Computed values

Compound  Case  Method  Result
second intermediate in the aqueous cleavage of the B-N bond of B(NH2)(OH)-NHB(NH2)2 (a cluster model of boron nitride) by water  3 further explicit waters, in pure water, associative path; at this point: adduct  ωB97M-V/SMD//B3LYP-D4  B-N Wiberg bond order (bond to the leaving group) 0.85; intrinsic atomic orbital charge on the central B 0.83 e; intrinsic atomic orbital charge on the leaving N -0.88 e
fifth intermediate in the aqueous cleavage of the B-N bond of B(NH2)2-NHB(NH2)2 (a cluster model of boron nitride) by acid hydrolysis with H3O⁺  3 further explicit waters, etchant at 1 mol/L, associative path; at this point: adduct  ωB97M-V/SMD//B3LYP-D4  B-N Wiberg bond order (bond to the leaving group) 0.63; intrinsic atomic orbital charge on the central B 0.81 e; intrinsic atomic orbital charge on the leaving N -0.71 e; B-O Wiberg bond order (new bond) 0.92
fifth transition state in the aqueous cleavage of the B-N bond of B(NH2)(OH)-NHB(NH2)2 (a cluster model of boron nitride) by water  3 further explicit waters, in pure water, associative path; at this point: B-N breaks  ωB97M-V/SMD//B3LYP-D4  B-N Wiberg bond order (bond to the leaving group) 0.26; intrinsic atomic orbital charge on the central B 0.86 e; intrinsic atomic orbital charge on the leaving N -0.78 e
the second intermediate in the aqueous cleavage of the B-N bond of B(NH2)2-NHB(NH2)2 (a cluster model of boron nitride) by OH⁻  3 further explicit waters, etchant at 1 mol/L, associative path; at this point: adduct  ωB97M-V/SMD//B3LYP-D4  B-N Wiberg bond order (bond to the leaving group) 0.57; intrinsic atomic orbital charge on the central B 0.77 e; intrinsic atomic orbital charge on the leaving N -0.72 e; B-O Wiberg bond order (new bond) 0.82